rev-vdW-DF2 gives the reaction Rh(EtCp)(cod)* → Rh(cod)* + (EtCp)* on Rh(111) precovered with 7.6 O per nm² (1.57 nm² cell, cod: 1,5-cyclooctadiene) (remark: this method missed its lab check on clean surfaces' barriers; includes a transfer of charge that depends on the cell, and is probably overstated; the layer has a lower arrangement that the search missed; the layer rearranges into a higher form than its reference, and a lower one may exist; the search may have missed a lower arrangement of the layer; the saddle is mainly another motion than the bond's breaking) an activation barrier from the adsorbed reactant of 1.25 eV. RPBE//rev-vdW-DF2 gives Mo(CO)6* → Mo(CO)5* + CO* on Si-terminated Mo5Si3(110) (remark: this method puts whole depositions too far uphill; a ligand is bound by another atom than usual) a reaction energy (each species adsorbed separately) of -1.25 eV. HSE06 gives Li on the Ga site paired with Ca on the Ga site in beta-Ga<sub>2</sub>O<sub>3</sub> in C2/m (charge 0, spin 1/2, on the Ga site with 4 O at a mean 1.84 Å and the Ga site with 6 O at a mean 2.00 Å, about C1 symmetry, nucleus: O with 1 O at 1.31 Å, 1 Ga at 2.18 Å and 1 Ca at 2.43 Å, with the most spin) a net p spin on the atom (in its PAW sphere) of 0.439 electrons. r²SCAN+rVV10 predicts that the etch step (*NH)(*O)Si(OH)2 + H2O(g) → (*O)Si(OH)3 + *NH2 (H2O breaking the Si-N back bond; once the site has reacted with 1 H2O) on a-Si<sub>2</sub>N<sub>2</sub>O slab carrying 1.7 NH<sub>2</sub>, 3.4 OH and 3.4 NH per nm² of surface (reaction site: Si, initial bonds to O: 1.62, 1.63 and 1.66 Å, to N: 1.71 Å, bond broken: 1.71 Å, cell area: 1.18 nm²) (remark: its edge-sharing tetrahedra may be unusually reactive; one patch of a glass that a learned potential made; one site of one small amorphous model; the surface is metastable, as it has a lower form) has a change in the cell's outward dipole (with the products adsorbed, from the surface before the step) of -0.20 e Å.